DFT results

compound & theory & remark & log10 of the forward rate constant in s⁻¹ (200 °C, per site at unit coverages) & log10 of the forward rate constant in s⁻¹ (300 °C, per site at unit coverages) & log10 of the forward rate constant in s⁻¹ (400 °C, per site at unit coverages) \\
\hline
MoI$_{2}$* + H* -> MoI* + HI* on Mo (110) & harmonic transition-state theory on RPBE//rev-vdW-DF2 & a bond is so stretched that an adsorbate may be little more than its pieces; no saddle, and the path may rise further & -10.5 & -6.2 & -3.2 \\